DFT results

Calculations on Cu3Ag in Pmmm, #47 with SCAN (remark: doubtful) yield a Fermi velocity averaged over the Fermi surface of 9.809 10⁵ m/s.

Calculations on SnAgSb2 in Cmmm, #65 with LDA yield a Fermi velocity averaged over the Fermi surface of 8.607 10⁵ m/s.

Calculations on AlAg3 in Pmm2, #25 with SCAN (remark: doubtful) yield a Fermi velocity averaged over the Fermi surface of 9.632 10⁵ m/s.

With WC, we obtain for dilithium peroxide in P4_2/mmc, #131 (remark: doubtful) a Fermi velocity averaged over the Fermi surface of 2.744 10⁵ m/s.